Calculated properties

| Formula | Space group | System | experimental value | Method | Formation energy [eV per atom] |
|---|---|---|---|---|---|
| ZnMn2SiS5 | No. 35 | - | - | r2SCAN+rVV10 | -0.95 |
| ZnSc2S4 | Fd-3m | - | - | r2SCAN meta-GGA | -1.85 |
| CoInIrS4 | C2/m | - | - | r2SCAN+rVV10 | -0.59 |
| Ti2VO4 | P1 | - | - | r2SCAN+U | -2.83 |
| CuW2O6 | Immm | - | - | r2SCAN+rVV10 | -1.99 |
| nickel silver arsenide (Ni3AgAs3) | No. 10 | - | - | r2SCAN+rVV10 | -0.23 |
| copper vanadium oxide (Cu2VO5) | No. 63 | - | - | r2SCAN meta-GGA | -1.38 |
| cobalt germanide (Co5Ge3) | No. 15 | - | - | r2SCAN meta-GGA | 0.00 |
| TbSn3Bi5 intermetallic | No. 10 | - | - | r2SCAN+rVV10 | -0.20 |
| AlGe5 | Pmma | - | - | r2SCAN meta-GGA | 0.02 |
| Ni4RhIn intermetallic | No. 156 | - | - | r2SCAN meta-GGA | 0.03 |
| RbLi(NO3)2 | P21 | - | - | r2SCAN meta-GGA | -1.02 |
| barium zinc nitride (Ba3Zn3N4) | No. 1 | ISPIN = 1 | - | r2SCAN meta-GGA | -0.41 |
| Ca4BiSbTe | No. 24 | - | - | optB86b-vdW | -1.24 |
| WMo2N3 | P-31m | - | - | r2SCAN meta-GGA | -0.42 |
| Zr2Ti6CrMn6Fe9 | No. 166 | - | - | r2SCAN meta-GGA | -0.16 |
| Y2WN4 | Fd-3m | - | - | r2SCAN meta-GGA | -1.29 |
| ordered MgSn0.5Ge0.5O3 | No. 146 | ISPIN = 1 | - | r2SCAN+U+rVV10 | -2.41 |
| TiIn2Sn | P-62m | no spin | - | r2SCAN meta-GGA | -0.17 |
| AuCAs | No. 10 | - | - | r2SCAN+rVV10 | 0.04 |
| cesium cobalt iron oxide (CsCoFeO4) | No. 8 | - | - | HSE06 hybrid DFT | -1.43 |
| SnGeSi2 | P63mc | - | - | r2SCAN meta-GGA | 0.11 |
| nevskite (bismuth monoselenide) | - | - | formation enthalpy -48.1 kJ/mol (298.15 K, direct synthesis calorimetry) | r2SCAN+D4 | -0.36 |
| MgAl2Se4 | R-3m | - | - | r2SCAN+rVV10 | -1.13 |
| FeB3 | P21/m | - | - | r2SCAN meta-GGA | -0.10 |
| scandium beryllium phosphide (ScBeP) | No. 194 | - | - | r2SCAN meta-GGA | -1.01 |
| calcium tin sulfide (Ca2SnS4) | No. 11 | - | - | r2SCAN+rVV10 | -1.41 |
| ErH2(BH4) | No. 14 | ISPIN = 1 | - | r2SCAN+rVV10 | -0.41 |
| BaLaYMnO6 | No. 4 | - | - | r2SCAN+U | -3.19 |
| CsBeVS3 | C2221 | - | - | r2SCAN meta-GGA | -1.20 |
| barium osmium oxide (BaOs2O6) | No. 162 | - | - | HSE06 hybrid DFT | -1.51 |
| zinc telluride (ZnTe) | No. 58 | - | ZnTe (zincblende, F-43m): formation enthalpy -120.5 kJ/mol (298 K) | r2SCAN+rVV10 | -0.47 |